First-principles data

compound & case & theory & remark & IR intensity per cell with the field normal to the surface [km/mol] \\
\hline
α-cristobalite SiO2(101) with 4.9 single silanols per nm² & band of the O-H stretch of hydrogen-bonded OH bonded to Si (one mode per cell) at the reacting site after the step Hf-O-H* + TiCl4 → Hf-O-TiCl3* + HCl (earlier: HfCl4 binds at O-H and loses Cl as HCl, then H2O replaces the grafted group's Cl with OH, releasing HCl (three times)), 1.6 nm² cell & rev-vdW-DF2 & not checked against measurements; the product may have lower forms & 140 \\